Computed values

monoclinic CaAgGe<sub>2</sub>O<sub>6</sub> in No. 15, (110)-oriented surface, O termination above Ca | DFT-r2SCAN | surface energy σ: 0.63 J m⁻²
K3La(AsO4)2 in P21, (10-1) surface, ending in O over KO2 | DFT-r2SCAN | surface energy σ: 0.38 J m⁻²
La2NiAl4Ge2 in I4/mmm, (103) surface, ending in La over Al | DFT-r2SCAN | surface energy σ: 1.31 J m⁻²
orthorhombic Y<sub>3</sub>Zn<sub>9</sub>Al<sub>2</sub> in No. 71, (011)-oriented surface, half a layer of Zn termination above Zn and YZnAl | DFT-r2SCAN | surface energy σ: 1.26 J m⁻²
orthorhombic Ru<sub>3</sub>Al<sub>2</sub>B<sub>2</sub> in No. 65, (111)-oriented surface, B termination above Ru | DFT-r2SCAN | surface energy σ: 1.61 J m⁻²
cubic magnesium dinitrate in No. 205, (110)-oriented surface, half a layer of O termination above half a layer of O and NO | DFT-r2SCAN | surface energy σ: 0.41 J m⁻²
orthorhombic K<sub>2</sub>OsCOBr<sub>5</sub> in No. 62, (011)-oriented surface, O termination above KBr | r²SCAN+rVV10 | surface energy σ: 0.14 J m⁻²
orthorhombic YGa in No. 63, (001)-oriented surface, YGa termination above YGa | DFT-r2SCAN | surface energy σ: 1.37 J m⁻²
rock-salt cadmium monosulfide, (111)-oriented surface, half a layer of S termination above Cd | DFT-r2SCAN | surface energy σ: 0.67 J m⁻²
HoPdAs in Pnma, (001) surface, ending in Pd over As | DFT-r2SCAN | surface energy σ: 1.32 J m⁻²
tetragonal BaSnSb<sub>2</sub> in No. 140, (101)-oriented surface, Sb termination above BaSn | r²SCAN+rVV10 | surface energy σ: 0.62 J m⁻²
W<sub>6</sub>Fe<sub>7</sub> mu phase, (01-12)-oriented surface, half a layer of Fe termination above W, Fe and W<sub>2</sub>Fe<sub>2</sub> | DFT-r2SCAN | surface energy σ: 3.17 J m⁻²
orthorhombic Au<sub>2</sub>InSn in No. 59, (011)-oriented surface, Sn termination above 2 Au | DFT-r2SCAN | surface energy σ: 0.77 J m⁻²
orthorhombic NdMnB<sub>4</sub> in No. 55, (110)-oriented surface, NdB termination above B | DFT-r2SCAN | surface energy σ: 2.41 J m⁻²
Ni2Pt7 in P-31m, (0001) surface, ending in 3 Pt over Ni2Pt | DFT-r2SCAN | surface energy σ: 1.31 J m⁻²
HgWO4 in C2/c, (110) surface, ending in half a plane of Hg over O | DFT-r2SCAN | surface energy σ: 0.46 J m⁻²
tetragonal ordered Mg<sub>0.25</sub>Cd<sub>0.75</sub>Te in No. 121, (102)-oriented surface, MgCd<sub>3</sub>Te<sub>4</sub> termination above MgCd<sub>3</sub>Te<sub>4</sub> | r²SCAN+rVV10 | surface energy σ: 0.40 J m⁻²
Mg2FeIr5B2 in P4/mbm, (110) surface, ending in half a plane of Fe over MgIr2 | DFT-r2SCAN | surface energy σ: 2.24 J m⁻²
trigonal SrNi<sub>2</sub>F<sub>6</sub> in No. 162, (10-10)-oriented surface, half a layer of SrF<sub>2</sub> termination above Ni | r²SCAN+U | surface energy σ: 0.84 J m⁻²
orthorhombic barium magnesium tetrafluoride in No. 36, (100)-oriented surface, BaMgF<sub>4</sub> termination above BaMgF<sub>4</sub> | DFT-r2SCAN | surface energy σ: 0.59 J m⁻²
orthorhombic KTb<sub>2</sub>CuS<sub>4</sub> in No. 63, (001)-oriented surface, half a layer of KCuS termination above S | DFT-r2SCAN | surface energy σ: 0.57 J m⁻²
monoclinic CaNb(PO<sub>4</sub>)<sub>2</sub> in No. 12, (001)-oriented surface, half a layer of Ca termination above O | DFT-r2SCAN | surface energy σ: 0.78 J m⁻²
tetragonal Ca<sub>2</sub>Ni<sub>4</sub>ZnP<sub>3</sub> in No. 115, (112)-oriented surface, NiP termination above Ca<sub>2</sub>Ni<sub>2</sub>ZnP | DFT-r2SCAN | surface energy σ: 1.05 J m⁻²
YBiO4 in C2/c, (110) surface, ending in O over Y | DFT-r2SCAN | surface energy σ: 1.19 J m⁻²
Co2P3O10 in P-1, (01-1) surface, ending in O over Co2O3 | r²SCAN+U | surface energy σ: 0.19 J m⁻²
tetragonal Ba<sub>2</sub>IrO<sub>4</sub> in No. 142, (101)-oriented surface, O termination above BaO and Ir | DFT-r2SCAN | surface energy σ: 0.81 J m⁻²
hexagonal EuAgP in No. 194, (0001)-oriented surface, half a layer of Eu termination above AgP | DFT-r2SCAN | surface energy σ: 0.96 J m⁻²
orthorhombic ErRuSi in No. 62, (100)-oriented surface, Er termination above Ru | DFT-r2SCAN | surface energy σ: 1.91 J m⁻²
orthorhombic LaCo<sub>5</sub> in No. 74, (011)-oriented surface, half a layer of Co termination above La | DFT-r2SCAN | surface energy σ: 1.60 J m⁻²
tetragonal Ti<sub>4</sub>N<sub>5</sub> in No. 87, (001)-oriented surface, Ti<sub>4</sub>N<sub>5</sub> termination above Ti<sub>4</sub>N<sub>5</sub> | DFT-r2SCAN | surface energy σ: 1.28 J m⁻²
hexagonal Cs<sub>6</sub>K<sub>3</sub>AlSb<sub>4</sub> in No. 194, (10-11)-oriented surface, half a layer of K termination above half a layer of Sb, half a layer of K and Cs | r²SCAN+rVV10 | surface energy σ: 0.34 J m⁻²
Pd2SmGe2 (103) surface in I4/mmm, No. 139, Pd-terminated, with Ge beneath | DFT-r2SCAN | surface energy σ: 1.06 J m⁻²